Computed values

Task: estimate the r2SCAN result for tetragonal ZnCdTe2 (space group #115).
Answer: mean static permittivity 10.5, mean polar phonon 23 meV and mean phonon 14 meV

Task: estimate the r2SCAN + spin-orbit coupling result for tetragonal SnIn2ZnSb4 (space group #121) (remark: The undoped crystal's own electrons and holes change the coefficient by 10 μV/K or more up to 10¹⁹ per cm³ at 300 K, up to 10¹⁹ at 600 K and up to 10²⁰ at 900 K, and the second set's often at heavier doping and lower temperature too. Those values, of which some even have their sign reversed, hang on the gap, and on giving electrons and holes the same relaxation time. r2SCAN usually makes a gap too narrow. HSE06 gives these bands a gap of 0.22 eV).
Answer: undoped conductivity over relaxation time (300 K) 0.33 ×10¹⁸ per Ω m s, undoped conductivity over relaxation time (600 K) 1.2 ×10¹⁸ per Ω m s and undoped conductivity over relaxation time (900 K) 2.8 ×10¹⁸ per Ω m s

Q: What does r2SCAN+rVV10 and r2SCAN give for Ba4TiSb4 (space group P42/nmc)?
A: The mean longitudinal polar phonon is 16 meV.

Q: What does r2SCAN and HSE06 give for monoclinic Cu2La2O5 (space group #12)?
A: The highest polar longitudinal frequency is 689 cm-1.

Task: estimate the r2SCAN result for gallogermanate bromide sodalite (Ga3Na4Ge3O12Br).
Answer: rms displacement along one axis at 0 K (Na) 0.068 Å, rms displacement along one axis at 0 K (Ga) 0.040 Å, rms displacement along one axis at 0 K (Ge) 0.038 Å, rms displacement along one axis at 0 K (O) 0.062 Å and rms displacement along one axis at 0 K (Br) 0.057 Å

Q: What does r2SCAN + spin-orbit coupling give for conduction electrons in trigonal TaSrSbO6 (space group #163)?
A: The Seebeck coefficient at 300 K (doping 1e+18 per cm³) is -578 μV/K, the Seebeck coefficient at 300 K (doping 1e+19 per cm³) is -380 μV/K, the Seebeck coefficient at 300 K (doping 1e+20 per cm³) is -182 μV/K and the Seebeck coefficient at 300 K (doping 1e+21 per cm³) is -30 μV/K.

Q: What does r2SCAN give for AlB2-type TiB2 (space group P6/mmm)?
A: The rms displacement along one axis at 298 K (Ti) is 0.045 Å and the rms displacement along one axis at 298 K (B) is 0.056 Å.

Task: estimate the r2SCAN + spin-orbit coupling result for hole carriers in tetragonal InNi2Zr2Sb (space group #122) (remark: The undoped crystal's own electrons and holes change the coefficient by 10 μV/K or more up to 10¹⁹ per cm³ at 600 K and up to 10²⁰ at 900 K, and the second set's often at heavier doping and lower temperature too. Those values, of which some even have their sign reversed, hang on the gap, and on giving electrons and holes the same relaxation time. HSE06 gives these bands a gap of 0.58 eV).
Answer: highest power factor over relaxation time (300 K) 27 ×10¹⁰ W/(m K² s), highest power factor over relaxation time (600 K) 46 ×10¹⁰ W/(m K² s) and highest power factor over relaxation time (900 K) 54 ×10¹⁰ W/(m K² s)